DFT results

As2Se3 in C2/m, #12 by LDA (remark: doubtful: it includes the strain energy of another functional's geometry) => energy of formation -0.1 eV per atom [experiment: As2Se3 (phase not stated): formation enthalpy = -24.5 kcal/mol, or -0.212 eV/atom (298 K)]
ordered Ge0.875Si0.125 in P-43m, #215 by LDA (remark: doubtful: it includes the strain energy of another functional's geometry) => energy of formation 0.0 eV per atom
SnAu3 in Pmmn, #59 by r2SCAN+SOC (remark: doubtful: it includes the strain energy of another functional's geometry) => energy of formation 0.0 eV per atom
NiZn3Ru4P4 in P-43m, #215 by r2SCAN+rVV10 => energy of formation -0.2 eV per atom
SnCoLa2 in R3m, #160 by r2SCAN+rVV10 => energy of formation -0.3 eV per atom
Zn3Zr2Ge in Pmm2, #25 by N12 => energy of formation -0.5 eV per atom
La10PN in P2/m, #10 by PET-OMAD-S (machine-learned potential) => energy of formation -0.5 eV per atom
Ru4VZr3 in Im-3m, #229 by AM05 (remark: doubtful: it includes the strain energy of another functional's geometry) => energy of formation -0.4 eV per atom
Mo3Ru2N5 in P-6m2, #187 by optB88-vdW (remark: doubtful: it includes the strain energy of another functional's geometry) => energy of formation -0.1 eV per atom
ordered LiCdBr0.5Cl2.5 in P1, #1 by r2SCAN+rVV10 => energy of formation -1.7 eV per atom
BaY2Si6 in R-3m by HSE06 (remark: doubtful: it includes the strain energy of another functional's geometry) => energy of formation -0.4 eV per atom
NiZrAs in P6_3/mmc, #194 by AM05 => energy of formation -0.9 eV per atom
Ga4In3P7 in R3m, #160 by vdW-DF-C09 (remark: doubtful: it includes the strain energy of another functional's geometry) => energy of formation -0.3 eV per atom
PdCuY2 in Fm-3m, #225 by vdW-DF3-opt2 => energy of formation -0.6 eV per atom
NbTiGe2Si2 in F222, #22 by r²SCAN => energy of formation -0.4 eV per atom
Ir2PdMg3 in Cmmm by r2SCAN+rVV10 (remark: doubtful: it includes the strain energy of another functional's geometry) => energy of formation -0.5 eV per atom
K2TeSOF4 in Cm, #8 by r2SCAN+D4 (remark: doubtful: it includes the strain energy of another functional's geometry) => energy of formation -2.0 eV per atom
MnCu8 in I4/mmm by r²SCAN (remark: not the ground state) => energy of formation 0.0 eV per atom
Al6Pt4RhNi in I4/mmm, #139 by revTPSS (remark: doubtful: it includes the strain energy of another functional's geometry) => energy of formation -0.9 eV per atom
C2CuN2S2 in P2_1/c, #14 by LDA (remark: doubtful: it includes the strain energy of another functional's geometry) => energy of formation 0.2 eV per atom
VTi4HfN6 in P4/mmm, #123 by mBEEF (remark: doubtful: it includes the strain energy of another functional's geometry) => energy of formation -1.7 eV per atom
AuLaSTe in R-3m, #166 by rVV10 => energy of formation -1.3 eV per atom
MoScN3 in Ama2, #40 by r²SCAN => energy of formation -1.0 eV per atom
BiSbF6 in Amm2, #38 by MS2 => energy of formation -2.2 eV per atom
Cu4NbIn in F-43m, #216 by vdW-DF2 (remark: doubtful: it includes the strain energy of another functional's geometry) => energy of formation 0.3 eV per atom
Zn2MgSTeSe in C2, #5 by PBEsol => energy of formation -0.8 eV per atom
MgCdZnTe3 in R3m by LDA (remark: doubtful: it includes the strain energy of another functional's geometry) => energy of formation -0.5 eV per atom
AlGaTeS2 in Cmc2_1, #36 by HSE06+D3(BJ) => energy of formation -0.8 eV per atom
IrSb2 in Fm-3m, #225 by PBEsol => energy of formation -0.2 eV per atom
ordered Hf0.5Ti0.5S3 in Pm, #6 by rVV10 => energy of formation -1.2 eV per atom
Au2AgPd6Lu3 in C2/m, #12 by PBEsol => energy of formation -0.8 eV per atom
Pt4S3Se5 in P3m1 by HSE06+D3(BJ) (remark: doubtful: it relaxed to a cell whose proportions differ from the given one's by over 8%) => energy of formation -0.5 eV per atom